{"compound": "triclinic iodine trichloride", "space_group": "P-1", "method": "HSE06+D3", "longest distance from I to its first shell of neighbours [Å]": 2.355}
{"compound": "monoclinic CuAl2S3I", "space_group": "Cm", "system": "under uniaxial strain of +4.5% in the [100] direction", "method": "HSE06 hybrid DFT", "longest distance from I to its first shell of neighbours [Å]": 2.729, "mean transverse strain [%]": -0.793}
{"compound": "TaNbI6Br2", "space_group": "C2", "system": "-0.75% uniaxial strain along [010]", "method": "HSE06+D3", "longest distance from I to its first shell of neighbours [Å]": 2.907, "mean transverse strain [%]": 0.206}
{"compound": "monoclinic PbSbSe2I", "space_group": "C2/m", "system": "at p = 4.5 GPa", "method": "HSE06 hybrid DFT", "longest distance from I to its first shell of neighbours [Å]": 3.118, "change in volume [%]": -11.88}